Computed values

* Ba2NF (R3m): r2SCAN V_zz at the N nucleus 0.41 ×10²¹ V/m², EFG asymmetry parameter η at the N site 0.00, magnitude of the N quadrupole coupling constant 0.203 MHz, highest-frequency N NQR line 0.153 MHz, V_zz at the F nucleus -0.35 ×10²¹ V/m², EFG asymmetry parameter η at the F site 0.00